Calculated properties

[HSE06 + Boltzmann transport with a constant relaxation time] tetragonal LuCuSb2 in P4/nmm, no. 129, structure optimized with r2SCAN (remark: the same calculation in r2SCAN missed its lab check on Hall coefficients for a constant mean free path; the mean Hall coefficient's sign depends on the scattering that is assumed; so anisotropic that a polycrystal's value can lie far from the mean): weak-field ordinary Hall coefficient at 295 K with the magnetic field along the a axis = -5.93 ×10⁻¹⁰ m³/C, low-field ordinary Hall coefficient RH at 295 K for B ∥ c = 0.543 ×10⁻¹⁰ m³/C, ordinary ⟨RH⟩ (295 K, B → 0, orientation average) = -3.77 ×10⁻¹⁰ m³/C
[CCSD(T)//ωB97X-D3(BJ)] reaction NiCl(NH2)(g) → Ni(NH2)(g) + Cl(g) (remark: not checked against measurements; spin-contaminated): 0 K bond dissociation energy = 4.20 eV
[HSE06-D3(BJ)//r2SCAN+rVV10] Si(100)-(2×1):Br with one Br on each dimer atom, etch step (*Si)2(*SiBr)SiBr + H(g) → Si-H-Si, with the radical bridging the two atoms whose bond has parted (H• breaking the Si-Si dimer bond), surface unit cell of 1.18 nm² (remark: not checked against measurements; the product isn't quite the equation's): reaction energy from the separated reactants to the product, at the best site found = -1.18 eV
[HSE06 on r2SCAN+rVV10 geometries] free-standing slab model of the (101) surface of polar orthorhombic Pmn2_1 HfO2 containing 6 cation layers, indexed on a 3.4 × 5.1 × 3.8 Å cell, 1×2 cell, with 1 × (O²⁻ added on the positive face and O²⁻ taken off on the negative face) per 52 Å² cell (remark: not checked against measurements): parent-crystal ΔE vs. bulk monoclinic (P21/c) = 135.6 meV per cation
[DD-PBE0 on HSE06 geometries] beta-silicon nitride, Mn replacing Si (Mn_Si), charge -2, spin 5/2, about Cs symmetry, nucleus: Si with 4 N at 1.64 to 1.75 Å, 2.94 Å from the atom with the most spin, mean of 3 alike (remark: the isotropic part lacks core polarization): ²⁹Si Fermi contact term = -3.48 MHz, anisotropic part b of the silicon-29 hyperfine interaction (where A∥ = a + 2b) = -0.52 MHz
[transition-state theory on rev-vdW-DF2//r2SCAN+rVV10] clean (111) surface of platinum, reaction RuO4 → RuO3* + O*, surface cell area 1.07 nm², p = 10 Pa (remark: this method missed its lab check on sticking probabilities; a structure isn't fully relaxed; its electronic state is in doubt; the product can fall back, so it assumes a further step that takes 1 s): log10 of the net rate per site in s⁻¹ at 150 °C, for this reaction in the absence of competing ones = -2.0, log10 of the net rate per site in s⁻¹ at 250 °C, for this reaction in the absence of competing ones = -1.7, log10 of the net rate per site in s⁻¹ at 350 °C, for this reaction in the absence of competing ones = -1.5, log10 of the net rate per site in s⁻¹ at 450 °C, for this reaction in the absence of competing ones = -1.9
[r2SCAN+rVV10//PBE0-D3(BJ)] gas-phase reaction W((CH3)3CN)2(N(CH3)2)2 → WH((CH3)3CN)2(N(CH3)2) + CH3NCH2 (remark: not checked against measurements): reaction enthalpy ΔrH at T = 298 K = 165.9 kJ mol⁻¹
[transition-state theory on r2SCAN+rVV10] clean (111) surface of copper, reaction HfCp(NMe2)3 → C11H22HfN3* + H* (by C-H scission; HfCp(NMe2)3 = (cyclopentadienyl)tris(dimethylamido)hafnium) at a full inhibitor layer of 1-octanethiol (bound by OctSH → C8H17S* + ½ H2; 6.1 per nm²), surface cell area 1.48 nm², p = 10 Pa (remark: not checked against measurements; a structure isn't fully relaxed; a surface atom is drawn up, over an unknown barrier; from a constrained structure, not a true saddle; its electronic state is in doubt; with estimated vibrations): lg(A/s⁻¹) for the forward reaction of the adsorbed reactant, T = 250 °C = 12.7, log10 k_fwd (k_fwd in s⁻¹, adsorbed reactant) at 250 °C = -35.6
[r2SCAN+rVV10] wz-CoO(0001) with 5.7 bridging OH nm⁻², as a model of the native oxide on cobalt, HfCl4 adsorbed on a full inhibitor layer of aniline (bound by aniline + OH* → C6H6N* + H2O; 3.6 per nm²), 1.40 nm² surface unit cell (remark: not checked against measurements; includes a rearrangement of the surface): molecular adsorption energy (negative if bound) = -2.47 eV
[r²SCAN] a-InGaO (In:Ga = 3:1), In atom (bonded to 5 O; 3.78 Å from the defect) at interstitial H (charge +1; as a hydroxyl; nearest metals Ga at 2.4 Å, In at 2.5 Å, Ga at 2.5 Å, In at 2.5 Å and In at 2.6 Å) (remark: not checked against measurements; a learned potential made the glass; the structure isn't a minimum in HSE06; without the cell's charged background, about 0.2 eV higher per unit of positive charge; with the core hole its sign may differ): initial-state ΔBE(In 1s) vs. the In mean in the defect-free film = 0.17 eV, change in the atom's initial-state In 1s binding energy on introducing the defect = 0.09 eV
[LAK on r2SCAN geometries] amorphous InGaZnO_x (In/Ga/Zn molar ratio 2/1/1), O atom (bonded to 1 In, 1 Ga and 1 Zn at 1.86 to 2.18 Å), quenched sample no. 1, free of defects (remark: such values missed their lab check; a learned potential made the glass): C_Q(¹⁷O) = 4.36 MHz
[HSE] wurtzite CdSe in P63mc, H on Se's site: nearest-neighbour distance dNN of H (neighbour: Cd), charge +1 = 1.94 Å, displacement of H from the lattice site in charge state +1 = 0.80 Å
[r2SCAN+rVV10] wurtzite AlN alloyed with Sc at 16.7% of cation sites, with Sc filling contiguous (0001) planes in turn, zero stress, Al40Sc8N48 supercell, lowest-energy unconstrained polarization switching path found for 48 formula units: cell volume per cation at the saddle point = 22.40 Å³, c/a ratio at the saddle point = 1.620, calculated band gap (at the transition state) = 3.7 eV
[harmonic transition-state theory on optB88-vdW//rev-vdW-DF2] reaction Zn(dmap)* → Zn* + dmap* on Ni(111), dmap: 1-dimethylamino-2-propoxide (remark: the same calculation in rev-vdW-DF2 missed its lab check on barriers): log10 of the forward rate constant in s⁻¹ at 200 °C = 7.1, log10 of the forward rate constant in s⁻¹ at 300 °C = 8.1, log10 of the forward rate constant in s⁻¹ at 400 °C = 8.8, log10 kb (s⁻¹ per site, unit coverages) at 300 °C = 7.1
[r2SCAN-D4//ωB97X-D3(BJ)] gas-phase dissociative electron attachment e⁻ + AlMeI2 → AlI2⁻ + CH3 (remark: not checked against measurements): 0 K thermochemical limit for the reaction = 0.71 eV
[PBEsol on r2SCAN+rVV10 geometries] freestanding (011)-oriented monoclinic ZrO2 (P21/c) thin film with a thickness of 8 cation layers, p(2×1) cell, clean slab (remark: not checked against measurements): surface formation energy (mean of both faces) = 1.5 J m-2, energy difference E − Em (m: bulk monoclinic P21/c phase) = 441.0 meV per cation, absolute vacuum-level difference between the two surfaces = 0.00 eV